Simulation summary

gamma-MoNi3 by r²SCAN → bulk modulus 256 GPa
SbTe in Pm by r2SCAN+rVV10 → bulk modulus 36 GPa
Zn2FeRu(P2O7)2 in P-1 by r2SCAN+D4 → bulk modulus 139 GPa
BeAl2SiN4 in I-4 by r²SCAN → bulk modulus 222 GPa
Mg2Co2SnGe in P4/nmm by r²SCAN → bulk modulus 77 GPa
LuNiGe in Pnma by r²SCAN → bulk modulus 125 GPa
Sc2Hf2ZrN5 in I4/mmm by r²SCAN → bulk modulus 252 GPa
BaCoGa6 in P4/mmm by r²SCAN → bulk modulus 67 GPa
Rh4GaGeAs2 in P1 by r2SCAN+rVV10 → bulk modulus 97 GPa
MgRh2IrGaGe in Pnma by r²SCAN → bulk modulus 184 GPa
Ba7Mg2Au10 in Immm by r²SCAN → bulk modulus 40 GPa
Mg32InBi26 in P-31m by r2SCAN+rVV10 → bulk modulus 38 GPa
Sc7HfV7O28(CO4) in Fmm2 by r²SCAN → bulk modulus 165 GPa
strontium zinc oxysulfide in P63mc by r2SCAN+rVV10 → bulk modulus 73 GPa
Ba9Sc2Si6O24 in R-3 by r²SCAN → bulk modulus 90 GPa
NbVB2 in Cmcm by r²SCAN → bulk modulus 277 GPa